First-principles data

Formula; Case; Theory; Remark; Result
amorphous InZnO_x (In/Zn = 1/3); O atom (neighbours Zn at 1.87 Å (which has 4 O), Zn at 1.96 Å (4 O), In at 2.03 Å (5 O)), pristine, quenched model 3, 1 eV broadening, energies calibrated against the measured ZnO peak; r²SCAN with a full core hole; "not checked against measurements; a learned potential made the glass"; "X-ray absorption cross-section σ at O K-edge peak 1 of 3 0.79 Mb; O K-edge XAS peak cross-section (peak 2 of 3) 0.72 Mb; O K-edge XAS peak height (absolute cross section, 3rd of 3 peaks) 0.51 Mb"
amorphous InZnO_x (In/Zn = 1/1); O atom (neighbours Zn at 1.97 Å (which has 4 O), In at 2.17 Å (6 O), In at 2.17 Å (6 O), In at 2.22 Å (5 O)), pristine, quenched model 3, 1 eV broadening, energies calibrated against the measured ZnO peak; LAK with a full core hole on r²SCAN geometries; "not checked against measurements; a learned potential made the glass"; "X-ray absorption cross-section σ at O K-edge peak 1 of 2 0.92 Mb; O K-edge XAS peak cross-section (peak 2 of 2) 0.78 Mb"
amorphous In-Ga-Zn-O (In:Ga:Zn = 1:1:4); O atom (neighbours Zn at 2.05 Å (which has 4 O), In at 2.06 Å (5 O), In at 2.12 Å (6 O), In at 2.16 Å (6 O)), pristine, quenched model 4, 1 eV broadening, energies calibrated against the measured ZnO peak; r²SCAN with a full core hole; "not checked against measurements; a learned potential made the glass"; "X-ray absorption cross-section σ at O K-edge peak 1 of 3 0.98 Mb; O K-edge XAS peak cross-section (peak 2 of 3) 0.81 Mb; O K-edge XAS peak height (absolute cross section, 3rd of 3 peaks) 0.49 Mb"
low-density non-crystalline InGaZnO4 (mass density 4.75 g/cm³); O atom (neighbours Ga at 1.84 Å (which has 4 O), In at 2.08 Å (5 O), In at 2.13 Å (5 O)), pristine, quenched model 4, 1 eV broadening, energies calibrated against the measured ZnO peak; LAK with a full core hole on r²SCAN geometries; "not checked against measurements; a learned potential made the glass"; "X-ray absorption cross-section σ at O K-edge peak 1 of 3 0.83 Mb; O K-edge XAS peak cross-section (peak 2 of 3) 0.79 Mb; O K-edge XAS peak height (absolute cross section, 3rd of 3 peaks) 0.40 Mb"
amorphous In-Ga-Zn-O (In:Ga:Zn = 3:1:1); "O atom (neighbours Ga at 1.89 Å (which has 5 O), In at 2.03 Å (4 O), In at 2.17 Å (5 O); 2.61 Å from the defect) at an O vacancy (charge +2; the missing O was bonded to 4 In; nearest metals In at 2.4 Å, Ga at 2.4 Å, In at 2.6 Å, In at 2.7 Å and In at 2.7 Å), 1 eV smearing, energy calibration from the experimental ZnO peak position"; r²SCAN with half a core hole; "not checked against measurements; a learned potential made the glass; the structure isn't a minimum in HSE06"; "X-ray absorption cross-section σ at O K-edge peak 1 of 3 1.08 Mb; O K-edge XAS peak cross-section (peak 2 of 3) 0.90 Mb; O K-edge XAS peak height (absolute cross section, 3rd of 3 peaks) 0.45 Mb"
amorphous In-Ga oxide (In:Ga = 1:1); O atom (neighbours Ga at 1.86 Å (which has 4 O), In at 2.23 Å (6 O), In at 2.31 Å (5 O), In at 2.31 Å (6 O)), defect-free, quenched sample 3, 1 eV broadening, energy scale calibrated to ZnO's measured peak; r²SCAN with a full core hole; "not checked against measurements; a learned potential made the glass"; "X-ray absorption cross-section σ at O K-edge peak 1 of 3 1.06 Mb; O K-edge XAS peak cross-section (peak 2 of 3) 0.94 Mb; O K-edge XAS peak height (absolute cross section, 3rd of 3 peaks) 0.54 Mb"
amorphous In-Ga-Zn-O (In:Ga:Zn = 5:1:3); "O atom (of a hydroxyl; neighbours In at 2.09 Å (which has 6 O), In at 2.15 Å (6 O); H at 1.002 Å; 1.0 Å from the defect) at interstitial H (charge +1; as a hydroxyl; nearest metals In at 2.5 Å, In at 2.5 Å, In at 3.0 Å, In at 3.0 Å and In at 3.0 Å), 1 eV smearing, energy calibration from the experimental ZnO peak position"; LAK with a full core hole on r²SCAN geometries; "not checked against measurements; a learned potential made the glass"; "X-ray absorption cross-section σ at O K-edge peak 1 of 3 0.71 Mb; O K-edge XAS peak cross-section (peak 2 of 3) 1.07 Mb; O K-edge XAS peak height (absolute cross section, 3rd of 3 peaks) 1.19 Mb"
amorphous In-Ga-Zn-O (In:Ga:Zn = 3:1:2); O atom (neighbours Zn at 1.95 Å (which has 4 O), Zn at 2.00 Å (5 O), In at 2.08 Å (5 O), Zn at 2.39 Å (5 O)), pristine, quenched model 1, 1 eV broadening, energies calibrated against the measured ZnO peak; LAK with a full core hole on r²SCAN geometries; "not checked against measurements; a learned potential made the glass"; "X-ray absorption cross-section σ at O K-edge peak 1 of 4 0.81 Mb; O K-edge XAS peak cross-section (peak 2 of 4) 0.76 Mb; O K-edge XAS peak height (absolute cross section, 3rd of 4 peaks) 0.53 Mb; σ_peak (O K-edge, peak 4 of 4) 0.58 Mb"
amorphous In2O3; O atom (neighbours In at 2.16 Å (which has 5 O), In at 2.16 Å (5 O), In at 2.17 Å (5 O), In at 2.24 Å (7 O)), defect-free, quenched sample 1, rearranged to a lower form, 1 eV broadening, energy scale calibrated to ZnO's measured peak; r²SCAN with half a core hole; "not checked against measurements; a learned potential made the glass"; "X-ray absorption cross-section σ at O K-edge peak 1 of 2 1.32 Mb; O K-edge XAS peak cross-section (peak 2 of 2) 0.86 Mb"
amorphous InGaO_x (In/Ga = 3/1); O atom (neighbours In at 2.13 Å (which has 5 O), In at 2.16 Å (6 O), In at 2.22 Å (5 O), In at 2.31 Å (6 O)), pristine, quenched model 3, 1 eV broadening, energies calibrated against the measured ZnO peak; r²SCAN with half a core hole; "not checked against measurements; a learned potential made the glass"; "X-ray absorption cross-section σ at O K-edge peak 1 of 4 1.62 Mb; O K-edge XAS peak cross-section (peak 2 of 4) 0.63 Mb; O K-edge XAS peak height (absolute cross section, 3rd of 4 peaks) 0.78 Mb; σ_peak (O K-edge, peak 4 of 4) 0.42 Mb"
amorphous Ga2O3; O atom (neighbours Ga at 1.90 Å (which has 5 O), Ga at 1.93 Å (5 O), Ga at 2.00 Å (5 O)), defect-free, quenched sample 1, 1 eV broadening, energy scale calibrated to ZnO's measured peak; r²SCAN with a full core hole; "not checked against measurements; a learned potential made the glass"; "X-ray absorption cross-section σ at O K-edge peak 1 of 4 1.30 Mb; O K-edge XAS peak cross-section (peak 2 of 4) 0.88 Mb; O K-edge XAS peak height (absolute cross section, 3rd of 4 peaks) 0.49 Mb; σ_peak (O K-edge, peak 4 of 4) 0.44 Mb"
amorphous In-Ga-Zn oxide (In:Ga:Zn = 4:2:3); "O atom (neighbours Zn at 2.04 Å (which has 4 O), In at 2.16 Å (5 O), In at 2.25 Å (5 O), In at 2.27 Å (6 O); 2.88 Å from the defect) at an O vacancy (charge 0; the missing O was bonded to 2 In and 2 Ga; nearest metals Ga at 1.5 Å, Ga at 1.9 Å, In at 2.4 Å, In at 2.5 Å and Zn at 3.5 Å), 1 eV broadening, energy scale calibrated to ZnO's measured peak"; r²SCAN with half a core hole; "not checked against measurements; a learned potential made the glass; it may ionize in a larger cell"; "X-ray absorption cross-section σ at O K-edge peak 1 of 2 1.25 Mb; O K-edge XAS peak cross-section (peak 2 of 2) 0.80 Mb"
amorphous In-Ga-Zn oxide (In:Ga:Zn = 1:1:2); O atom (neighbours Zn at 1.89 Å (which has 4 O), Zn at 1.93 Å (4 O), Zn at 2.04 Å (4 O), Zn at 2.40 Å (5 O)), defect-free, quenched sample 2, 1 eV broadening, energy scale calibrated to ZnO's measured peak; r²SCAN with a full core hole; "not checked against measurements; a learned potential made the glass"; "X-ray absorption cross-section σ at O K-edge peak 1 of 2 1.19 Mb; O K-edge XAS peak cross-section (peak 2 of 2) 0.51 Mb"
amorphous In-Ga-Zn-O (In:Ga:Zn = 4:1:1); "O atom (neighbours Ga at 1.91 Å (which has 4 O), Zn at 2.04 Å (4 O), In at 2.14 Å (5 O), In at 2.21 Å (6 O); 3.8 Å from the defect) at an O vacancy (charge +2; the missing O was bonded to 2 In, 1 Ga and 1 Zn; nearest metals Ga at 2.3 Å, In at 2.3 Å, In at 2.5 Å, Zn at 2.7 Å and In at 3.6 Å), 1 eV smearing, energy calibration from the experimental ZnO peak position"; r²SCAN with half a core hole; "not checked against measurements; a learned potential made the glass; includes a lasting rearrangement of the glass"; "X-ray absorption cross-section σ at O K-edge peak 1 of 4 1.11 Mb; O K-edge XAS peak cross-section (peak 2 of 4) 1.15 Mb; O K-edge XAS peak height (absolute cross section, 3rd of 4 peaks) 0.79 Mb; σ_peak (O K-edge, peak 4 of 4) 0.56 Mb"
amorphous In-Ga-Zn-O (In:Ga:Zn = 1:2:1); O atom (neighbours Ga at 1.90 Å (which has 4 O), Zn at 1.90 Å (4 O), In at 2.10 Å (6 O), In at 2.47 Å (6 O)), pristine, quenched model 3, 1 eV broadening, energies calibrated against the measured ZnO peak; r²SCAN with a full core hole; "not checked against measurements; a learned potential made the glass"; "X-ray absorption cross-section σ at O K-edge peak 1 of 2 1.16 Mb; O K-edge XAS peak cross-section (peak 2 of 2) 0.99 Mb"
amorphous In-Ga-Zn-O (In:Ga:Zn = 5:1:6); "O atom (of a hydroxyl; neighbours Zn at 2.05 Å (which has 4 O), In at 2.10 Å (6 O), In at 2.54 Å (6 O); H at 0.971 Å; 0.97 Å from the defect) at interstitial H (charge +1; as a hydroxyl; nearest metals Zn at 2.2 Å, Zn at 2.5 Å, In at 2.6 Å, In at 2.7 Å and Ga at 2.9 Å), 1 eV smearing, energy calibration from the experimental ZnO peak position"; r²SCAN with a full core hole; "not checked against measurements; a learned potential made the glass"; "X-ray absorption cross-section σ at O K-edge peak 1 of 2 1.57 Mb; O K-edge XAS peak cross-section (peak 2 of 2) 0.96 Mb"